Q: What does DFT-PBEsol give for tetragonal RbLiO [P4/nmm] (lattice fixed to that of KLiO)?
A: The mean distance to the nearest neighbour is 2.248 Å and the mean distance from the Rb site to its 8 nearest neighbours is 2.738 Å.

Task: estimate the DFT-HSE06 result for hexagonal VAuGa [P6̄2m] (remark: not the ground state).
Answer: calculated band gap 0.00 eV

Q: What does TPSSh give for half-Heusler TiRhBi?
A: The volume is 20.0 Å³ per atom.

Task: estimate the DFT (LDA) result for tetragonal Hf₂ZrRh [P4/mmm].
Answer: density of states within about 0.2 eV of the Fermi level 0.876 states/eV per atom

Task: estimate the PBEsol+SOC result for Al6AsSb5 [P3m1] (on the lattice of Ga6AsSb5).
Answer: calculated band gap 0.26 eV

Q: What does DFT-r2SCAN give for Sn2HfGeN4 [Cm] (+3% uniaxial strain along [010])?
A: The lattice constant a is 9.376 Å, the lattice constant b is 6.025 Å, the lattice constant c is 5.251 Å, the density is 7.203 g/cm³, the mean distance to the nearest neighbour is 1.979 Å and the shortest distance from Ge to its first shell of neighbours is 1.828 Å.

Task: estimate the DFT-PBEsol result for monoclinic Y₂Si₃N₆ [C2/m].
Answer: formation energy -1.18 eV per atom

Task: estimate the DFT (LDA) result for orthorhombic Ga₂Al₃P₄As [Imm2] (remark: doubtful).
Answer: electron effective mass 0.36 electron masses

Task: estimate the rVV10 result for monoclinic MgZnPb₂Br₈ [C2/m] ([010] axis strained uniaxially by -3%) (remark: without LO-TO splitting).
Answer: highest zone-center phonon 222 cm⁻¹

Q: What does DFT-PBEsol give for Na3MoO3F3 [R3] (remark: without LO-TO splitting)?
A: The highest zone-center phonon is 900 cm⁻¹.

Q: What does TM give for TiAuZn [P63/mmc]?
A: The volume is 15.8 Å³ per atom.

Q: What does HISS give for Ca2LaGaN [P4/mmm]?
A: The calculated band gap is 0.00 eV.

Q: What does DFT (LDA) give for LuScTa2O8 [C2] (remark: doubtful)?
A: The electron effective mass is 1.45 electron masses.

Task: estimate the PET-MAD-S 1.6 (machine-learned potential) result for trigonal In₃Ga₃As₄P₂ [P3m1].
Answer: bulk modulus 62 GPa

Q: What does DFT-PBEsol give for rhombohedral TiSi₃C₄ [R3m]?
A: The hole mass (harmonic mean over directions) is 0.732 m_e, the shear modulus (Hill average) is 85.19 GPa, the Young's modulus (Hill average) is 224.5 GPa, the elastic constant C11 is 413.3 GPa and the elastic constant C12 is 114.0 GPa.

Task: estimate the MACE-MPA-0 (machine-learned potential) result for hexagonal BaAlInO₄ [P6₃] (remark: doubtful: the cell and its end members may not have kept one structure).
Answer: energy of mixing from BaAl2O4 and BaIn2O4 in the P6322 structure -1.742 meV/atom

Task: estimate the PET-MAD-S 1.6 (machine-learned potential) result for Ba4SSe3 [R-3m] (on the lattice of Pb4SSe3) (remark: without LO-TO splitting).
Answer: highest zone-center phonon 263 cm⁻¹

Task: estimate the DFT-r2SCAN result for WSi [P4/nmm] (+2% uniaxial strain along [100]).
Answer: lowest optical phonon at the zone centre (negative if imaginary) 170.2 cm⁻¹

Task: estimate the DFT-PBEsol result for hexagonal Sn₂CGe [P6₃mc].
Answer: formation energy 0.65 eV per atom

Q: What does DFT (LDA) give for half-Heusler ZrIrSb?
A: The hole mass (harmonic mean over directions) is 0.367 m_e, the shear modulus (Hill average) is 80.43 GPa, the Young's modulus (Hill average) is 210.4 GPa, the elastic constant C11 is 281.1 GPa and the elastic constant C12 is 133.3 GPa.

Q: What does DFT-r2SCAN give for tetragonal BaCu₂P₄ [I4/mmm]?
A: The volume is 19.0 Å³ per atom.

Task: estimate the r²SCAN+D4 result for rhombohedral BaCdS₂O₈ [R3̄].
Answer: electron effective mass 0.60 electron masses

Q: What does DFT-PBEsol give for rhombohedral B₅P₂As₂Sb [R3m]?
A: The bulk modulus is 140 GPa.

Task: estimate the DFT-HSE06 result for GeSbTe3 [R3m] (-2.4% uniaxial strain along [1-100]).
Answer: calculated band gap 0.00 eV